Calculations on GeSi<sub>5</sub> (No. 164) with r2SCAN+rVV10 yield a bulk modulus of 94 GPa. Calculations on YTaFe<sub>2</sub>Ru<sub>2</sub>Sn<sub>2</sub> (No. 115) with r2SCAN yield a largest atomic moment of 2.64 μB, a magnetisation of 0.00 T, a size of the spin polarisation at Fermi level of 0.00 % and a lead of parallel spins over the best other order of -114.7 meV per magnetic atom. Calculations on CoAl5Te3O18 (C2/m) with r2SCAN yield a density of 5.53 g/cm³, an energy above competing phases of 0 meV/atom and a cohesive energy of 5.17 eV/atom. With r2SCAN's bands fitted to HSE06's (with spin-orbit coupling), we obtain for AgCuZn<sub>2</sub>Au<sub>2</sub>Si<sub>2</sub>Te<sub>8</sub> (No. 3) a band gap of the bands used, in HSE06 with spin-orbit coupling of 0.91 eV.